First-principles data

We ran r²SCAN + Kubo-Greenwood on PBEsol geometries on randomly placed Si vacancies in TiSi (Pnma) (12.0 per 100 lattice sites, or 24% of the Si sites, atoms at rest, averaged over directions) (remark: not checked against measurements; may be somewhat high, as the method gives the perfect crystal a resistivity too; the host has few or slow carriers, so it may be off severalfold; the lattice partly rebuilt itself on relaxing; a cell changed shape, which a film might not allow; not fully relaxed) and found that its residual (zero-temperature) resistivity is 187 micro-ohm cm and its ρ_res/c (c = defect concentration) is 16 μΩ cm per % of sites.

When structurally amorphous Ta36Si24N40 (melt-quenched, atoms at rest) is calculated with LDA + Kubo-Greenwood on PBEsol geometries (remark: the same calculation in r2SCAN missed its lab check on glasses; the true value may be far higher, owing to localization; such Si-rich glasses come out far too low; a learned potential made the glass), the ρ(T → 0) is 310 micro-ohm cm.

We ran r²SCAN + Kubo-Greenwood on PBEsol geometries on anti-site disordering in tetragonal Al3Nb (I4/mmm, No. 139) (D022 structure, long-range order parameter 0.75, where 1 is ordered and 0 random, atoms at rest, averaged over directions) (remark: not checked against measurements; may be somewhat high, as the method gives the perfect crystal a resistivity too; the host has few or slow carriers, so it may be off severalfold) and found that its residual (zero-temperature) resistivity is 240 micro-ohm cm.

We ran r²SCAN + Kubo-Greenwood on PBEsol geometries on amorphous Ir80P20 (melt-quenched, atoms at rest) (remark: this method missed its lab check on glasses; a learned potential made the glass) and found that its ρ(T → 0) is 140 micro-ohm cm.

When randomly distributed Hf vacancies in cubic HfN (Fm-3m, No. 225) (5.8 per 100 lattice sites, or 12% of the Hf sites, atoms at rest, averaged over directions) is calculated with PBEsol + Kubo-Greenwood (remark: not checked against measurements), the residual (zero-temperature) resistivity is 53.1 micro-ohm cm and the ρ_res/c (c = defect concentration) is 9.2 μΩ cm per % of sites.

When a random distribution of P on the W sublattice of cubic W (Im-3m, No. 229) (6.0 per 100 lattice sites, atoms at rest, averaged over directions) is calculated with r²SCAN + Kubo-Greenwood on PBEsol geometries (remark: not checked against measurements; spin-orbit coupling, which is left out, would probably raise it), the residual (zero-temperature) resistivity is 64.5 micro-ohm cm and the ρ_res/c (c = defect concentration) is 11 μΩ cm per % of sites.

When B atoms randomly occupying interstitial sites in cubic Rh (Fm-3m, No. 225) (12.0 per 100 lattice sites, atoms at rest, averaged over directions) is calculated with r²SCAN + Kubo-Greenwood on PBEsol geometries (remark: not checked against measurements), the residual (zero-temperature) resistivity is 16.0 micro-ohm cm and the ρ_res/c (c = defect concentration) is 1.3 μΩ cm per % of sites.

When a random distribution of Pt on the Si sublattice of orthorhombic PtSi (Pnma, No. 62) (3.0 per 100 lattice sites, or 6% of the Si sites, atoms at rest, averaged over directions) is calculated with LDA + Kubo-Greenwood on PBEsol geometries (remark: not checked against measurements; the perfect host distorts too; part may come from the host's own distortion), the residual (zero-temperature) resistivity is 47.4 micro-ohm cm and the ρ_res/c (c = defect concentration) is 16 μΩ cm per % of sites.

When randomly distributed Si vacancies in orthorhombic TiSi2 (Fddd, No. 70) (6.2 per 100 lattice sites, or 9% of the Si sites, atoms at rest, averaged over directions) is calculated with r²SCAN + Kubo-Greenwood on PBEsol geometries (remark: not checked against measurements), the residual (zero-temperature) resistivity is 111 micro-ohm cm and the ρ_res/c (c = defect concentration) is 18 μΩ cm per % of sites.

When a random distribution of P on the Si sublattice of cubic CoSi2 (Fm-3m, No. 225) (5.8 per 100 lattice sites, or 9% of the Si sites, atoms at rest, averaged over directions) is calculated with r²SCAN + Kubo-Greenwood on PBEsol geometries (remark: not checked against measurements; the extrapolation to zero broadening is over 20% unsure), the residual (zero-temperature) resistivity is 4.1 micro-ohm cm and the ρ_res/c (c = defect concentration) is 0.71 μΩ cm per % of sites.

We ran r²SCAN + Kubo-Greenwood on PBEsol geometries on B atoms randomly occupying interstitial sites in hexagonal Ti (P63/mmc, No. 194) (12.0 per 100 lattice sites, atoms at rest, averaged over directions) (remark: not checked against measurements; the lattice partly rebuilt itself on relaxing; a cell changed shape, which a film might not allow) and found that its residual (zero-temperature) resistivity is 189 micro-ohm cm and its ρ_res/c (c = defect concentration) is 16 μΩ cm per % of sites.

We ran r²SCAN + Kubo-Greenwood on PBEsol geometries on a random distribution of Al on the Sc sublattice of cubic Al3Sc (Pm-3m, No. 221) (12.0 per 100 lattice sites, or 48% of the Sc sites, atoms at rest, averaged over directions) (remark: not checked against measurements) and found that its residual (zero-temperature) resistivity is 41.4 micro-ohm cm and its ρ_res/c (c = defect concentration) is 3.4 μΩ cm per % of sites.

When randomly placed Rh atoms on Si sites in RhSi (Pnma) (6.0 per 100 lattice sites, or 12% of the Si sites, atoms at rest, averaged over directions) is calculated with r²SCAN + Kubo-Greenwood on PBEsol geometries (remark: not checked against measurements; the host has few or slow carriers, so it may be off severalfold; many defects may have changed form on relaxing; a cell changed shape, which a film might not allow), the residual (zero-temperature) resistivity is 251 micro-ohm cm and the ρ_res/c (c = defect concentration) is 42 μΩ cm per % of sites.

We ran r²SCAN + Kubo-Greenwood on PBEsol geometries on a random distribution of Si on the Ir sublattice of orthorhombic IrSi (Pnma, No. 62) (3.0 per 100 lattice sites, or 6% of the Ir sites, atoms at rest, averaged over directions) (remark: not checked against measurements; part may come from the host's own distortion; a cell changed shape, which a film might not allow) and found that its residual (zero-temperature) resistivity is 141 micro-ohm cm and its ρ_res/c (c = defect concentration) is 47 μΩ cm per % of sites.

We ran PBEsol + Kubo-Greenwood on a random distribution of Si on the Ni sublattice of orthorhombic Ni2Si (Pnma, No. 62) (12.0 per 100 lattice sites, or 18% of the Ni sites, atoms at rest, averaged over directions) (remark: not checked against measurements; many defects may have changed form on relaxing; a cell changed shape, which a film might not allow) and found that its residual (zero-temperature) resistivity is 88.3 micro-ohm cm and its ρ_res/c (c = defect concentration) is 7.4 μΩ cm per % of sites.

When randomly distributed Ni vacancies in orthorhombic Ni5Al3 (Cmmm, No. 65) (6.2 per 100 lattice sites, or 10% of the Ni sites, atoms at rest, averaged over directions) is calculated with r²SCAN + Kubo-Greenwood on PBEsol geometries (remark: not checked against measurements; may be somewhat high, as the method gives the perfect crystal a resistivity too; a cell changed shape, which a film might not allow), the residual (zero-temperature) resistivity is 58.5 micro-ohm cm and the ρ_res/c (c = defect concentration) is 9.4 μΩ cm per % of sites.